DFT results

| compound | symmetry | functional | stiffness matrix element C11 [GPa] | stiffness matrix element C12 [GPa] | stiffness matrix element C13 [GPa] | stiffness matrix element C33 [GPa] | stiffness matrix element C44 [GPa] |
|---|---|---|---|---|---|---|---|
| SrIr3Zn2 | P6/mmm | r²SCAN | 201 | 170 | 107 | 270 | 67.7 |